First-principles data

Calculations on the band of the bend of OH bonded to Si (mixed with the Si-O stretch of OH bonded to Si; motion of the slab's own bonds; the 3rd highest in wavenumber of 3 such; one mode per cell) at the reacting site after the step O-H* + Mo(NtBu)2(NMe2)2 → O-Mo(NtBu)2(NMe2)* + HNMe2 on α-cristobalite SiO2(101) with 4.9 single silanols per nm² (1.6 nm² cell) with rev-vdW-DF2 (remark: not checked against measurements; the product may have lower forms) yield an infrared intensity per cell for polarization perpendicular to the surface of 57 km/mol.